r²SCAN gives Gd7Ni8O16Sb (P-1) (remark: the magnetic order is undecided) a maximum magnetic moment on an individual atom of 6.85 Bohr magnetons, a net magnetization of 0.94 T and a magnetic energy difference ΔE = E_other − E_FM (lowest-energy other order) of -7 meV per magnetic atom. r2SCAN+rVV10 gives MnSbSe4 (P2/m) a maximum magnetic moment on an individual atom of 3.31 Bohr magnetons, a net magnetization of 0.22 T, a magnitude of the spin polarisation of the Fermi-level density of states of 0.00 % and a magnetic energy difference ΔE = E_other − E_FM (lowest-energy other order) of 25 meV per magnetic atom. B3LYP gives Cu8MoS12Sn3 (P1) a maximum magnetic moment on an individual atom of 1.11 Bohr magnetons and a net magnetization of 0.00 T. r²SCAN gives pyrochlore iridate Y2Ir2O7 (remark: the magnetic order is undecided) a maximum magnetic moment on an individual atom of 0.50 Bohr magnetons, a net magnetization of 0.18 T, a magnitude of the spin polarisation of the Fermi-level density of states of 90 % and a magnetic energy difference ΔE = E_other − E_FM (lowest-energy other order) of -2 meV per magnetic atom. r2SCAN+rVV10 predicts that Mg4O5V (R-3m) has a maximum magnetic moment on an individual atom of 2.08 Bohr magnetons, a net magnetization of 0.00 T and a magnetic energy difference ΔE = E_other − E_FM (lowest-energy other order) of -382 meV per magnetic atom. r2SCAN+U gives MgNi2O3 (Immm) a maximum magnetic moment on an individual atom of 1.67 Bohr magnetons, a net magnetization of 0.00 T and a magnetic energy difference ΔE = E_other − E_FM (lowest-energy other order) of -79 meV per magnetic atom. r2SCAN+U gives FeO32Sr16V7 (P4/mmm) a maximum magnetic moment on an individual atom of 3.94 Bohr magnetons, a net magnetization of 0.00 T and a magnetic energy difference ΔE = E_other − E_FM (lowest-energy other order) of -9 meV per magnetic atom. r2SCAN+rVV10 gives S4Se4SiV4 (I-4m2) (remark: the magnetic order is undecided) a maximum magnetic moment on an individual atom of 1.77 Bohr magnetons, a net magnetization of 0.37 T, a magnitude of the spin polarisation of the Fermi-level density of states of 75 % and a magnetic energy difference ΔE = E_other − E_FM (lowest-energy other order) of 4 meV per magnetic atom. r²SCAN gives Co3Al2B2 (Cmmm) a maximum magnetic moment on an individual atom of 0.84 Bohr magnetons, a net magnetization of 0.39 T, a magnitude of the spin polarisation of the Fermi-level density of states of 6 % and a magnetic energy difference ΔE = E_other − E_FM (lowest-energy other order) of 21 meV per magnetic atom. r²SCAN gives Dy3Fe2Si3 (Cmcm) (remark: 4f moments left out) a maximum magnetic moment on an individual atom of 2.40 Bohr magnetons, a net magnetization of 0.00 T, a magnitude of the spin polarisation of the Fermi-level density of states of 0.00 % and a magnetic energy difference ΔE = E_other − E_FM (lowest-energy other order) of -53 meV per magnetic atom. r²SCAN predicts that Cu2Ni7 (P-31m) has a maximum magnetic moment on an individual atom of 0.74 Bohr magnetons, a net magnetization of 0.55 T, a magnitude of the spin polarisation of the Fermi-level density of states of 72 % and a magnetic energy difference ΔE = E_other − E_FM (lowest-energy other order) of 15 meV per magnetic atom. r²SCAN predicts that Fe2GaY (Pmma) has a maximum magnetic moment on an individual atom of 2.52 Bohr magnetons, a net magnetization of 0.73 T, a magnitude of the spin polarisation of the Fermi-level density of states of 13 % and a magnetic energy difference ΔE = E_other − E_FM (lowest-energy other order) of 4 meV per magnetic atom. r²SCAN gives Mo3NbO36Sc17 (P1) (remark: the magnetic order is undecided) a maximum magnetic moment on an individual atom of 0.50 Bohr magnetons, a net magnetization of 0.04 T and a magnetic energy difference ΔE = E_other − E_FM (lowest-energy other order) of 0.0 meV per magnetic atom. PBE0 gives Ba2CoF20Zr3 (P1) (remark: the magnetic order is undecided) a maximum magnetic moment on an individual atom of 3.38 Bohr magnetons, a net magnetization of 0.15 T and a magnetic energy difference ΔE = E_other − E_FM (lowest-energy other order) of 0.0 meV per magnetic atom. r²SCAN predicts that Mn4Ni15Pd (P4/mmm) has a maximum magnetic moment on an individual atom of 3.57 Bohr magnetons, a net magnetization of 1.30 T, a magnitude of the spin polarisation of the Fermi-level density of states of 51 % and a magnetic energy difference ΔE = E_other − E_FM (lowest-energy other order) of 10 meV per magnetic atom. r²SCAN gives GdMg2Ru (Cmcm) a maximum magnetic moment on an individual atom of 7.13 Bohr magnetons, a net magnetization of 0.99 T, a magnitude of the spin polarisation of the Fermi-level density of states of 9 % and a magnetic energy difference ΔE = E_other − E_FM (lowest-energy other order) of 4 meV per magnetic atom. r²SCAN predicts that O7RuY3 (C222_1) has a maximum magnetic moment on an individual atom of 1.56 Bohr magnetons, a net magnetization of 0.00 T and a magnetic energy difference ΔE = E_other − E_FM (lowest-energy other order) of -15 meV per magnetic atom. r²SCAN predicts that CrMg7O32Sc16 (P-43m) (remark: the magnetic order is undecided) has a maximum magnetic moment on an individual atom of 3.07 Bohr magnetons, a net magnetization of 0.07 T and a magnetic energy difference ΔE = E_other − E_FM (lowest-energy other order) of 0.0 meV per magnetic atom. r²SCAN predicts that WCoSi (Pnma) (remark: the magnetic order is undecided) has a maximum magnetic moment on an individual atom of 0.36 Bohr magnetons, a net magnetization of 0.00 T, a magnitude of the spin polarisation of the Fermi-level density of states of 0.00 % and a magnetic energy difference ΔE = E_other − E_FM (lowest-energy other order) of -2 meV per magnetic atom. r2SCAN+rVV10 predicts that ZrCd7Zn8Sn16Sb32 (P-4) (remark: the magnetic order is undecided) has a maximum magnetic moment on an individual atom of 0.74 Bohr magnetons, a net magnetization of 0.00 T, a magnitude of the spin polarisation of the Fermi-level density of states of 0.00 % and a magnetic energy difference ΔE = E_other − E_FM (lowest-energy other order) of -1 meV per magnetic atom. r2SCAN+rVV10 predicts that CrNiTe4 (C2/m) has a maximum magnetic moment on an individual atom of 2.94 Bohr magnetons, a net magnetization of 0.00 T, a magnitude of the spin polarisation of the Fermi-level density of states of 0.00 % and a magnetic energy difference ΔE = E_other − E_FM (lowest-energy other order) of -32 meV per magnetic atom. r2SCAN+rVV10 predicts that PaZr2 (P-6m2) has a maximum magnetic moment on an individual atom of 0.43 Bohr magnetons, a net magnetization of 0.13 T, a magnitude of the spin polarisation of the Fermi-level density of states of 4 % and a magnetic energy difference ΔE = E_other − E_FM (lowest-energy other order) of 5 meV per magnetic atom. r²SCAN gives AuBa24Mo7O48 (P-1) a maximum magnetic moment on an individual atom of 0.12 Bohr magnetons and a net magnetization of 0.01 T. r2SCAN+rVV10 gives Cd2MnTe3 (P3m1) a maximum magnetic moment on an individual atom of 4.38 Bohr magnetons, a net magnetization of 0.00 T and a magnetic energy difference ΔE = E_other − E_FM (lowest-energy other order) of -45 meV per magnetic atom.